r2SCAN+rVV10 predicts that MgGeTe$_2$ (R-3m) has a mass per unit volume of 5.52 g/cm³, an energy above the convex hull of competing phases of 80 meV atom⁻¹ and an energy of cohesion of 3.19 eV atom⁻¹. r2SCAN+rVV10 gives HgIn$_2$Se$_4$ (Fd-3m) a mass per unit volume of 6.67 g/cm³, an energy above the convex hull of competing phases of 6 meV atom⁻¹ and an energy of cohesion of 2.98 eV atom⁻¹. When HgIn2Se4 (defect chalcopyrite, I-4) is measured, the density is 6.3 g/cm³.